Simulation summary

Within DFT (PBEsol), Co2Ni4AlGe5 in I4/mmm is found to have a v_t (polycrystal) of 1.772 km/s and a Debye temperature derived from elastic moduli of 261.0 K.
TaMoCoPt in Pmmm was studied in DFT (PBEsol), where its v_t (polycrystal) equals 2.967 km/s and its Debye temperature derived from elastic moduli equals 406.2 K.
Within r2SCAN meta-GGA, In4PAs3 in Pm is found to have a v_t (polycrystal) of 2.365 km/s and a Debye temperature derived from elastic moduli of 259.2 K.
Pb2Ti3O8 in C2/m was studied in DFT (PBEsol), where its v_t (polycrystal) equals 2.499 km/s and its Debye temperature derived from elastic moduli equals 349.5 K.
Y3LuZr2P6 in Amm2 was studied in PET-OMat-S (machine-learned potential), where its v_t (polycrystal) equals 3.436 km/s and its Debye temperature derived from elastic moduli equals 411.6 K.
InGaSSe2 in Cc was studied in HSE12s, where its v_t (polycrystal) equals 1.894 km/s and its Debye temperature derived from elastic moduli equals 208.9 K.
Within MACE-MPA-0 (machine-learned potential), Ir3RhP4S4 in R3 is found to have a v_t (polycrystal) of 3.663 km/s and a Debye temperature derived from elastic moduli of 484.1 K.
La4Cu2LiZnSi4 in Imm2 was studied in DFT (PBEsol), where its v_t (polycrystal) equals 2.775 km/s and its Debye temperature derived from elastic moduli equals 331.5 K.
ordered CaGaAlSe1.5S2.5 in P1 was studied in DFT (PBEsol), where its v_t (polycrystal) equals 2.168 km/s and its Debye temperature derived from elastic moduli equals 253.5 K.
Within PET-OMat-S (machine-learned potential), Ac4SeS3Br4 in I-42m is found to have a v_t (polycrystal) of 1.478 km/s and a Debye temperature derived from elastic moduli of 154.8 K.
Within PET-MAD-S 1.6 (machine-learned potential), K2CaCdBiSb in I212121 is found to have a v_t (polycrystal) of 1.742 km/s and a Debye temperature derived from elastic moduli of 174.8 K.
Within DFT (PBEsol), Zn3CdSb4P4 in P1 is found to have a v_t (polycrystal) of 2.139 km/s and a Debye temperature derived from elastic moduli of 249.2 K.
Hf3TaRh4 in Cm was studied in PET-OMat-S (machine-learned potential), where its v_t (polycrystal) equals 1.916 km/s and its Debye temperature derived from elastic moduli equals 248.3 K.
Within DFT (PBEsol), YScO4 in Cm is found to have a v_t (polycrystal) of 3.927 km/s and a Debye temperature derived from elastic moduli of 579.0 K.
LaSi4Ge in Cm was studied in PET-OMAD-S (machine-learned potential), where its v_t (polycrystal) equals 3.222 km/s and its Debye temperature derived from elastic moduli equals 404.6 K.
Within DFT (PBEsol), CdAlInO4 in Imma is found to have a v_t (polycrystal) of 3.077 km/s and a Debye temperature derived from elastic moduli of 447.9 K.
La2HfN in Immm was studied in DFT (PBEsol), where its v_t (polycrystal) equals 1.812 km/s and its Debye temperature derived from elastic moduli equals 206.8 K.
Within PET-MAD-S 1.6+D3(BJ) (machine-learned potential), KNaYScTe4 in P2/m is found to have a v_t (polycrystal) of 2.112 km/s and a Debye temperature derived from elastic moduli of 220.4 K.
Within DFT (PBEsol), Y2ScCu2AgO6 in C2 is found to have a v_t (polycrystal) of 2.650 km/s and a Debye temperature derived from elastic moduli of 364.3 K.
Within DFT (PBEsol), Bi2OSe2 in Cmc21 is found to have a v_t (polycrystal) of 1.618 km/s and a Debye temperature derived from elastic moduli of 186.6 K.
Within r2SCAN meta-GGA, Li2HgSnSSe3 in Cm is found to have a v_t (polycrystal) of 1.734 km/s and a Debye temperature derived from elastic moduli of 196.8 K.
ordered Ba1.5Sr0.5Ag2Se3 in Cm was studied in SevenNet-0 (machine-learned potential), where its v_t (polycrystal) equals 1.604 km/s and its Debye temperature derived from elastic moduli equals 175.1 K.
Within r2SCAN meta-GGA, ordered Sn0.5Si0.5HfO4 in Immm is found to have a v_t (polycrystal) of 3.758 km/s and a Debye temperature derived from elastic moduli of 559.4 K.
CsYIn2I2Br4 in P1 was studied in DFT (PBEsol), where its v_t (polycrystal) equals 0.974 km/s and its Debye temperature derived from elastic moduli equals 96.13 K.